Calculated properties

Task: estimate the perturbation theory (r2SCAN) result for hexagonal PbCsP (P6₃mc) (temperature: 600, bands: hse06, carriers: holes, doping: 19).
Answer: AMSET input high-frequency relative permittivity 9.1